DFT results

Compound & Symmetry & System & Theory & Remark & Formation energy (E$_F$ = E$_g$/2) [eV] \\
\hline
barium trisulfide (BaS$_3$) & P$\bar{4}$2$_1$m, tetragonal & V$_\text{S}$ defect, site 4e, (x, y, z) = (0.18, 0.68, 0.48), μ limit with the lowest defect E$_{form}$ & r²SCAN+rVV10 with HSE06 band edges & further charges may be stable & 0.80 \\